Simulation summary

Sn on Ga's site next to a vacancy of As in zinc-blende GaAs (F-43m) (charge +1, spin 1/2, about Cs symmetry, nucleus: As with 3 Ga at 2.44 to 2.46 Å and 1 Sn at 2.73 Å, 5.99 Å from the atom with the most spin) was studied in r2SCAN on HSE06 geometries (remark: this charge is never the stable one; the isotropic part lacks core polarization; in a test radical the isotropic part was over 25% off the all-electron value), where its ⁷⁵As isotropic hyperfine coupling constant a_iso equals 259 MHz and its ⁷⁵As dipolar hyperfine coupling A_dip (A∥ = A_iso + 2A_dip) equals 25.6 MHz.
Within PBEsol on HSE06 geometries, As_Ge in tetragonal germanium oxide (charge 0, spin 1/2, about D2h symmetry, nucleus: As with 6 O at 1.93 to 1.96 Å, part of the defect and with the most spin) (remark: this charge is never the stable one; the isotropic part lacks core polarization; in a test radical the isotropic part was over 25% off the all-electron value) is found to have a ⁷⁵As isotropic hyperfine coupling constant a_iso of 6190 MHz and a ⁷⁵As dipolar hyperfine coupling A_dip (A∥ = A_iso + 2A_dip) of -1.64 MHz.
The As_Si–F_C center in 4H-carborundum (4H polytype, charge +1, spin 1/2, on the hexagonal site of Si and the quasi-cubic site of C, about C1 symmetry, nucleus: As with 3 C at 1.96 to 2.00 Å, part of the defect, 3.16 Å from the atom with the most spin) was studied in r2SCAN on HSE06 geometries (remark: the isotropic part lacks core polarization; in a test radical the isotropic part was over 25% off the all-electron value), where its ⁷⁵As isotropic hyperfine coupling constant a_iso equals 816 MHz and its ⁷⁵As dipolar hyperfine coupling A_dip (A∥ = A_iso + 2A_dip) equals 23.0 MHz.
The As_C–Mg_C center in diamond (carbon) (charge 0, spin 1/2, about C3v symmetry, nucleus: As with 3 C at 1.83 to 1.84 Å and 1 Mg at 2.19 Å, part of the defect and with the most spin) was studied in r2SCAN on HSE06 geometries (remark: the isotropic part lacks core polarization; in a test radical the isotropic part was over 25% off the all-electron value), where its ⁷⁵As isotropic hyperfine coupling constant a_iso equals 2386 MHz and its ⁷⁵As dipolar hyperfine coupling A_dip (A∥ = A_iso + 2A_dip) equals 99.1 MHz.
Within DD-PBE0 on HSE06 geometries, As_O in cubic indium sesquioxide (charge +2, spin 1/2, about C1 symmetry, nucleus: As with 1 O at 1.79 Å and 3 In at 2.43 to 2.76 Å, part of the defect and with the most spin) (remark: this charge is never the stable one; the isotropic part lacks core polarization) is found to have a ⁷⁵As isotropic hyperfine coupling constant a_iso of -53.5 MHz and a ⁷⁵As dipolar hyperfine coupling A_dip (A∥ = A_iso + 2A_dip) of 224 MHz.